Compound, Symmetry, Theory, Formation energy [eV atom⁻¹]
Mn2Rh, I4/mmm, DFT (r2SCAN), -0.4
Cu2MgO3, Cmmm, r2SCAN+U, -1.3